Calculated properties

When LiSn2P3 (Cmc21) is calculated with r2SCAN, the volume is 24.4 Å³ per atom.